First-principles data

Formula & Functional & Remark & Result \\
\hline
dilute Zr in Al (550 °C, +1.5 GPa) & PBEsol & positive pressure is hydrostatic tension & solute–vacancy exchange migration energy E$_{m}$ 1.04 eV; attempt frequency ν$_{0}$ 5.48 THz \\
dilute Ag in Rh (750 °C, −0.5 GPa) & PBEsol & positive pressure is hydrostatic tension & solute–vacancy exchange migration energy E$_{m}$ 1.10 eV; attempt frequency ν$_{0}$ 3.59 THz \\
Fe in Al at 550 °C and +0.4 GPa & LDA & positive pressure is hydrostatic tension & solute–vacancy exchange migration energy E$_{m}$ 1.65 eV; attempt frequency ν$_{0}$ 3.19 THz; activation energy Q for solute diffusion 2.40 eV; log₁₀[D$_{solute}$/(cm² s⁻¹)] -16.53 \\
dilute Mg in Al (230 °C, +0.4 GPa) & PBEsol & positive pressure is hydrostatic tension & solute–vacancy exchange migration energy E$_{m}$ 0.434 eV; Ω$_{rel}$ of the solute 4.80 Å^3; attempt frequency ν$_{0}$ 5.43 THz \\